Compound  Space group  System  Theory  Remark  Work function [eV]
TaCo4Ga3  I4/mmm  (100) facet, 10.2-Å-thick slab  HSE06  doubtful  4.51
CaYZn4  Immm  (100) facet, 4.4-Å-thick slab  PBEsol  -  3.62
LaIrGeN  P4/nmm  (100) facet, 12.1-Å-thick slab  vdW-DF3-opt2  -  3.53
Sc3NiAl3Si2  -  slab model of the (10-10) surface, thickness: approx. 11 Å, indexing: ordered cell  mBEEF  -  3.57
V10Mn  C2/m  (100) surface, 6.9 Å film  r2SCAN+rVV10  -  3.96
D0a TiCu3  -  (100) facet, 8.5-Å-thick slab  r2SCAN+D3(BJ)  -  4.65
NpFe2Si2  I4/mmm  (100) facet, 3.9-Å-thick slab  LDA  -  4.52
GdPtP  -  slab model of the (11-20) surface, thickness ≈ 10 Å, La substituted for the outermost Gd  r2SCAN  -  3.35
MgIr2O6  P42/mnm  (001) facet, 9.3-Å-thick slab  PBEsol  -  5.70
CuZrP2  P4/nmm  (100) facet, 8.9-Å-thick slab  HSE06  -  4.59
CaIr2In7  I4/mmm  (100) facet, 4.6-Å-thick slab  HSE06  -  3.76
Co2NiTe6  P-31m  2D sheet, 2-layer  HSE06  doubtful  5.09
ScNb2Si2  P4/mbm  (100) surface, 13.7 Å film  r2SCAN+D3(BJ)-ATM  -  3.86
AgCu9  P4/mmm  (110) surface, 7.3 Å film  r2SCAN  -  4.57
CaPtCuGa2  P4/nmm  (100) facet, 4.3-Å-thick slab  r2SCAN  -  3.24
Mo3GeSi5  Imm2  (010) facet, 9.6-Å-thick slab  PBEsol  -  4.77
LaPd2Ga  P63/mmc  (10-10) facet, 3.8-Å-thick slab  PBEsol  -  3.25
ZrRh2  Pnma  (100) facet, 5.5-Å-thick slab  PBEsol  -  3.94
YRhAl4Ge2  R-3m  (11-20) facet, 8.2-Å-thick slab  r2SCAN  -  4.00
BaSr2FeO5  Immm  (010) facet, 11.7-Å-thick slab  r2SCAN  -  3.80
TiCo3  R-3m  (0001) facet, 12.3-Å-thick slab  BEEF-vdW  doubtful  4.82
V6Mo  C2/m  (100) surface, 17.8 Å film  r2SCAN  -  4.00
BaRhPdSb2  P4/nmm  (100) facet, 4.7-Å-thick slab  r2SCAN  -  3.34
LaCu2Zn4  I4/mmm  (101) facet, 8.0-Å-thick slab  HSEsol  -  4.45
L12 CrPt3  Pm-3m  (111) facet, 8.9-Å-thick slab  MVS  doubtful  4.91
CoPt5Ni6  Immm  (001) surface, 5.6 Å film  r2SCAN  -  5.11
LaIrIn4  Pmma  (001) surface, 22.3 Å film  vdW-DF-C09  -  3.04
LaCoGe3  I4mm  (100) facet, 4.3-Å-thick slab  HSE03  -  4.18
Sc6CN2  C2/m  (100) facet, 13.7-Å-thick slab  LDA  -  2.98
HfFeB4  Cmmm  (010) facet, 9.0-Å-thick slab  PBEsol  -  4.72
TaCrGe  -  slab model of the (10-10) surface, approximately 12 Å thick, indexed in the ordered unit cell, with Nb on the outermost Ta sites  HSE06  doubtful  3.99
B5As3Sb2  C2  (100) facet, 3.9-Å-thick slab  r2SCAN  doubtful  4.76